We ran DFT (r2SCAN) on the O-Sn pair (OC–SnC) in C (No. 227) (ground-state structure at each charge state q) and found that its lowest principal value of the elastic dipole (positive if it expands the crystal) (charge +1, Fermi level at the valence band top) is 34.1 eV, its middle principal value of the elastic dipole (positive if it expands the crystal) (charge +1, Fermi level at the valence band top) is 51.3 eV and its highest principal value of the elastic dipole (positive if it expands the crystal) (charge +1, Fermi level at the valence band top) is 72.0 eV.

When the Ag interstitial (Ag<sub>i</sub>) in rutile GeO<sub>2</sub> (ground-state configuration along the migration path) is calculated with DFT-PBEsol (remark: a rival form or path lies close; not checked against measurements), the lowest principal value of the elastic dipole (positive if it expands the crystal) (charge +1, Fermi level at the valence band top) is 17.5 eV, the middle principal value of the elastic dipole (positive if it expands the crystal) (charge +1, Fermi level at the valence band top) is 30.1 eV and the highest principal value of the elastic dipole (positive if it expands the crystal) (charge +1, Fermi level at the valence band top) is 30.1 eV.

We ran DFT (r2SCAN) on the Sn-vacancy pair (SnGa–VN) in GaN (ground-state structure at each charge state q) (remark: not checked against measurements) and found that its lowest principal value of the elastic dipole (positive if it expands the crystal) (charge +2, Fermi level at the valence band top) is 5.4 eV, its middle principal value of the elastic dipole (positive if it expands the crystal) (charge +2, Fermi level at the valence band top) is 9.3 eV and its highest principal value of the elastic dipole (positive if it expands the crystal) (charge +2, Fermi level at the valence band top) is 12.1 eV.

We ran DFT (r2SCAN) on the As-Cl pair (AsSi–ClC) in 4H-SiC (ground-state structure at each charge state q) (remark: not checked against measurements) and found that its lowest principal value of the elastic dipole (positive if it expands the crystal) (charge +1, Fermi level at the valence band top) is 22.1 eV, its middle principal value of the elastic dipole (positive if it expands the crystal) (charge +1, Fermi level at the valence band top) is 22.1 eV and its highest principal value of the elastic dipole (positive if it expands the crystal) (charge +1, Fermi level at the valence band top) is 24.8 eV.

We ran hybrid DFT (HSE06) on the Cu-Si pair (CuGa–SiAs) in GaAs (ground-state structure at each charge state q) (remark: the pair may not be bound) and found that its lowest principal value of the elastic dipole (positive if it expands the crystal) (charge -2, Fermi level at the valence band top) is -6.6 eV, its middle principal value of the elastic dipole (positive if it expands the crystal) (charge -2, Fermi level at the valence band top) is 0.3 eV and its highest principal value of the elastic dipole (positive if it expands the crystal) (charge -2, Fermi level at the valence band top) is 0.3 eV.

We ran DFT (r2SCAN) on the Hf-Li pair (HfAl–LiAl) in AlN (ground-state structure at each charge state q) (remark: not checked against measurements) and found that its lowest principal value of the elastic dipole (positive if it expands the crystal) (charge +1, Fermi level at the valence band top) is 12.4 eV, its middle principal value of the elastic dipole (positive if it expands the crystal) (charge +1, Fermi level at the valence band top) is 14.1 eV and its highest principal value of the elastic dipole (positive if it expands the crystal) (charge +1, Fermi level at the valence band top) is 16.2 eV.

We ran hybrid DFT (HSE06) on the Se-Ni pair (Se<sub>Si</sub>–Ni<sub>i</sub>) in Si (ground-state structure at each charge state q) and found that its lowest principal value of the elastic dipole (positive if it expands the crystal) (charge 0) is 2.2 eV, its middle principal value of the elastic dipole (positive if it expands the crystal) (charge 0) is 2.8 eV and its highest principal value of the elastic dipole (positive if it expands the crystal) (charge 0) is 7.7 eV.

We ran DD-r2SCAN on the La-Nb pair (LaHf–NbHf) in monoclinic HfO<sub>2</sub> (ground-state structure at each charge state q) (remark: not checked against measurements) and found that its lowest principal value of the elastic dipole (positive if it expands the crystal) (charge 0) is 8.8 eV, its middle principal value of the elastic dipole (positive if it expands the crystal) (charge 0) is 14.5 eV and its highest principal value of the elastic dipole (positive if it expands the crystal) (charge 0) is 20.6 eV.